rev-vdW-DF2 run on conversion of adsorbed IrCl(CO)3 and adsorbed hydrogen into adsorbed Ir(CO)3 and adsorbed HCl on Ir(111) finished: dTS(Ir-Cl), breaking bond = 3.61 Å, d(Cl–H) at the transition state for the incipient bond = 1.36 Å, magnitude of the imaginary vibrational wavenumber at the saddle point, slab kept rigid = 77 cm^-1, net Bader charge of the adsorbate at the transition state = -0.22 e, ZPE correction to the forward barrier = -0.06 eV